Computed values

With r2SCAN meta-GGA, we obtain for the (010) surface of Sr5Nb5O17 (Pnnm) a WF of 3.55 eV.

Calculations on AlSiCN (Pmn21) with time-dependent r2SCAN yield a main EELS peak energy (TDDFT) of 22.2 eV.

With r2SCANh, of the electrons alone, at long wavelengths, we obtain for GaAs$_{3}$O$_{6}$ (No. 36) a birefringence Δn of 0.253 and a refractive index n of 1.847.

Calculations on the lanthanum platinum bromide LaPtBr (No. 198) (wavelength: 530, thickness: 600, diameter: 10, bias: 0.5, gap: HSE06, bands: semilocal) with HSE06, with r2SCAN's spin-orbit correction yield a computed bandgap of the photodiode absorber of 2.54 eV.

With Boltzmann equation in r2SCAN+rVV10, we obtain for ordered InSb$_{0.5}$As$_{0.5}$ (No. 115) a ratio of coherence conductivity κ$_{c}$ to total lattice thermal conductivity κ$_{L}$ at 300 K (BTE with the r2SCAN functional) of 0.00 % and a mean relative spectral width of the phonon modes at 300 K from Boltzmann transport theory at the r²SCAN level of 1.10 %.

With r2SCAN meta-GGA, we obtain for MgZr$_{3}$Pd$_{12}$ intermetallic (No. 123) a rigidity modulus of 79 GPa and a modulus of elasticity of 205 GPa.

Calculations on the rubidium copper selenide RbCu$_{3}$Se$_{2}$ (No. 164) with HSE06 hybrid DFT yield a net spin moment of 0.00 μB/atom.

Calculations on BaGe2O5 (Cmce) with HSE06 hybrid DFT yield a computed E$_{g}$ of 3.96 eV.

Calculations on the magnesium gallium aluminum selenide MgGaAlSe$_{4}$ (No. 82) with HSE06 hybrid DFT yield a computed minimum vertical gap between the valence and conduction bands of 3.27 eV.

With r2SCAN+U, we obtain for the lithium manganese titanium oxide Li$_{3}$Mn$_{3}$Ti$_{2}$O$_{10}$ (No. 2) a compression modulus of 91 GPa.

With r2SCAN meta-GGA, we obtain for the (1 0 3) facet of cobalt aluminum silicide Co$_{3}$Al$_{2}$Si (No. 123) a WF of 4.84 eV.

Calculations on ordered InSe$_{0.75}$S$_{0.25}$ (No. 186) with strained cells' stresses (r2SCAN) yield an input longitudinal modulus for the AMSET calculation of 36 GPa.

With DD-r2SCANH, we obtain for the potassium aluminum oxide K$_{3}$AlO$_{3}$ (No. 12) a computed E$_{g}$ of 6.77 eV.

With r2SCAN meta-GGA, we obtain for MnOs (Pm-3m) a cell volume per atom of 13.4 Å³ per atom.

Calculations on the barium calcium uranium oxide Ba$_{2}$CaUO$_{6}$ (No. 14) with r2SCAN meta-GGA yield a net spin moment of 0.00 μB/atom.

Calculations on thortveitite-type indium disilicate with G0W0 with spin-orbit coupling yield a computed E$_{g}$ of 5.70 eV.